Calculated properties

Q: What does rev-vdW-DF2 give for the (001) face of TaMoB (Cmcm) (4.7 Å thick film)?
A: The density of states within about 0.2 eV of the Fermi level is 0.496 states/eV per atom.

Q: What does DFT-HSE06 give for a titanium-for-scandium substitution (Ti$_{\mathrm{Sc}}$) in rocksalt ScSe (Fm$\bar{3}$m) (1 out of 16)?
A: The density of states within about 0.4 eV of the Fermi level is 0.470 states/eV per atom and the spin polarisation near the Fermi level is -6.70 %.

Task: estimate the rev-vdW-DF2 result for ordered Sn$_{0.25}$Ge$_{0.75}$O (P1).
Answer: energy of mixing from GeO and SnO in the Pca21 structure -7.985 meV/atom

Task: estimate the HISS result for the (100) surface of Mg5S4Se (I4/mmm) (7.4 Å film).
Answer: electron affinity 3.01 eV

Q: What does DFT-PBEsol give for the (0001) face of Ir$_2$In$_3$ (P$\bar{3}$m1) (5.5 Å thick film) (remark: doubtful)?
A: The density of states within about 0.2 eV of the Fermi level is 0.766 states/eV per atom.

Task: estimate the DFT-r2SCAN result for ordered Ba$_{1.5}$Sr$_{0.5}$VO$_4$ (Amm2).
Answer: volume 14.5 Å³ per atom

Task: estimate the BLYP result for the (001) face of TiPd$_8$ (I4/mmm) (3.9 Å thick film).
Answer: work function 4.51 eV

Task: estimate the HISS result for the (010) face of La$_6$CO$_5$ (C2/m) (10.9 Å thick film) (remark: doubtful: it includes the strain energy of another functional's geometry).
Answer: surface energy 1.09 J/m²

Task: estimate the PET-MAD-S 1.6 (machine-learned potential) result for Mg2In3 (R-3m).
Answer: elastic constant C44 12.73 GPa, Poisson's ratio (Hill average) 0.359, longitudinal speed of sound in a polycrystal 3.228 km/s, transverse speed of sound in a polycrystal 1.513 km/s and elastic Debye temperature 177.2 K

Q: What does rVV10 give for a phosphorus-for-sulfur substitution (P$_{\mathrm{S}}$) (site 6 of 8) in HfTi$_2$SnS$_8$ (P3m1) (1 out of 24)?
A: The calculated gap between filled and empty levels is 0.000 eV.

Task: estimate the DFT-r2SCAN result for the (001) face of ZrPtGe (Pnma) (3.8 Å thick film).
Answer: calculated band gap 0.00 eV

Q: What does r2SCAN+rVV10 give for an indium-for-germanium substitution (In$_{\mathrm{Ge}}$) in Mn$_2$PtGe (P4/mmm) (1 out of 8) (remark: doubtful: it includes the strain energy of another functional's geometry)?
A: The substitution energy is 0.02 eV.

Q: What does r2SCAN+SOC give for CuAu11Si2 (Cm) (close pair)?
A: The density of states within about 0.4 eV of the Fermi level is 0.308 states/eV per atom.

Task: estimate the DFT-r2SCAN result for the (10$\bar{1}$0) face of Nb$_2$CrFe$_3$ (P6$_3$/mmc) (4.2 Å thick film) (remark: doubtful).
Answer: work function 4.12 eV

Task: estimate the PET-OMAD-S (machine-learned potential) result for Ta3Nb3Pt2 (R32).
Answer: bulk modulus 212 GPa

Task: estimate the DFT-HSE06 result for an indium-for-gallium substitution (In$_{\mathrm{Ga}}$) in CaZn$_3$Ga (I4mm) (1 out of 5).
Answer: density of states within about 0.4 eV of the Fermi level 0.354 states/eV per atom